{"compound": "α-Sn", "space_group": "Fd-3m", "system": "Mo substituting for Sn, 1 in 32", "method": "r2SCAN+rVV10", "remark": "doubtful: the average over energy may be far from the value at the Fermi level itself, and can even change the other way", "density of states within about 0.4 eV of the Fermi level [states/eV per atom]": 0.102, "spin polarisation near the Fermi level [%]": 31.93}